First-principles data

## Ba3SnF2 (Cmcm), at 1 GPa
PBEsol results
strong-absorption onset (α = 10 μm⁻¹): 1.028 eV
R(589 nm): 43.46 %
refractive index at a wavelength of 589 nm: 2.557
extinction coefficient κ (λ = 589 nm): 2.332
refractive index at a wavelength of 193 nm: 0.857
extinction coefficient κ (λ = 193 nm): 0.655